DFT results

| Crystal | Space group | System | Functional | net spin magnetisation per cell [μ_B] | Largest single-site spin moment (m_max) [μ_B] |
|---|---|---|---|---|---|
| ordered Hf0.5Zr0.5O2 | #4 | neutral vacancy on the Hf sublattice, cell size N_atoms = 24 | PBEsol | 3.997 | 0.627 |